{"formula": "Ta4GeC2Sb2 (0001)", "sg": "#187", "xc": "the study of adsorption in HSE06+D4 (starting from r²SCAN's structures)", "adsorption energy of O by HSE06+D4 [eV]": 1.39}
{"formula": "MgPtIn", "sg": "F-43m", "case": "(110) surface", "xc": "DFT (r2SCAN)", "surface energy [J/m²]": 0.99}
{"formula": "TaSbO4", "sg": "#33", "xc": "DFT (r2SCAN)", "density [g/cm³]": 7.49, "energy above competing phases [meV/atom]": -35, "cohesive energy [eV/atom]": 6.07, "lab value": "density = 7.53 g/cm³ (stibiotantalite, calculated from X-ray cell)"}
{"formula": "Cd2Ta2O7", "sg": "Fd-3m", "xc": "DFT (r2SCAN)", "remark": "no self-trapped carrier was found", "electron self-trapping energy [eV]": 0.00}
{"formula": "Al2MgTe4", "sg": "#164", "xc": "DFT (r2SCAN)", "shear modulus [GPa]": 13, "Young's modulus [GPa]": 32}
{"formula": "La2IrGe3", "sg": "Fmmm", "xc": "r²SCAN+rVV10", "volume [Å³ per atom]": 22.7}
{"formula": "SnRuMg", "sg": "#63", "xc": "DFT (r2SCAN)", "magnetic moment [μB per atom]": 0.00}
{"formula": "La5Cu3GaSi4BrF", "sg": "R3m", "xc": "r²SCAN+rVV10", "energy above competing phases [meV/atom]": 34, "cohesive energy [eV/atom]": 5.06, "states at Fermi level [per eV per atom]": 0.49}
{"formula": "normal spinel Mg2SnO4", "sg": "Fd-3m", "xc": "DFT (r2SCAN)", "volume [Å³ per atom]": 11.2}
{"formula": "Ir5ScCsGe2", "sg": "#123", "xc": "DFT (r2SCAN)", "density [g/cm³]": 11.66, "energy above competing phases [meV/atom]": 95, "cohesive energy [eV/atom]": 5.77, "states at Fermi level [per eV per atom]": 0.38}
{"formula": "Ti4Tc4Si7", "sg": "I4/mmm", "xc": "DFT (r2SCAN)", "formation energy [eV per atom]": -0.59}
{"formula": "ScSbO3", "sg": "#160", "xc": "hybrid DFT (HSE06)", "magnetic moment [μB per atom]": 0.00}
{"formula": "AlAuFe8", "sg": "#123", "xc": "DFT (r2SCAN)", "formation energy [eV per atom]": -0.06}
{"formula": "Cs2ZrTe3O12", "sg": "R-3m", "xc": "DFT (r2SCAN)", "bulk modulus [GPa]": 121}
{"formula": "AlYBr6", "sg": "#2", "xc": "hybrid DFT (HSE06)", "calculated least direct gap [eV]": 4.41}
{"formula": "omeiite (OsAs2)", "sg": "Pnnm", "xc": "hybrid DFT (HSE06)", "calculated least direct gap [eV]": 1.59, "calculated band gap with spin-orbit coupling [eV]": 1.21, "lab value": "optical gap = 0.9 eV (300 K, direct)"}
{"formula": "V2BeO6", "sg": "#2", "xc": "r²SCAN+U", "shear modulus [GPa]": 12, "Young's modulus [GPa]": 30}
{"formula": "Y7HfB16", "sg": "P6/mmm", "xc": "DFT (r2SCAN)", "bulk modulus [GPa]": 176}
{"formula": "Ta2LaO6 (10-1)", "sg": "#12", "xc": "r²SCAN+rVV10", "work function [eV]": 2.09}
{"formula": "ZrBa2Se2S2", "sg": "#139", "xc": "hybrid DFT (HSE06)", "formation energy [eV per atom]": -2.11}
{"formula": "Nb16Sr5O32", "sg": "#5", "xc": "DFT (r2SCAN)", "magnetic moment [μB per atom]": 0.00}
{"formula": "Al2Rh", "sg": "#225", "xc": "DFT (r2SCAN)", "density [g/cm³]": 5.26, "energy above competing phases [meV/atom]": 161, "cohesive energy [eV/atom]": 4.93, "states at Fermi level [per eV per atom]": 0.47}
{"formula": "ZnTeO4 (010)", "sg": "#14", "xc": "DFT (r2SCAN)", "surface energy [J/m²]": 1.05}
{"formula": "Al2YCsSb2Te2", "sg": "#164", "xc": "r²SCAN+rVV10", "density [g/cm³]": 4.70, "energy above competing phases [meV/atom]": 116, "cohesive energy [eV/atom]": 3.73}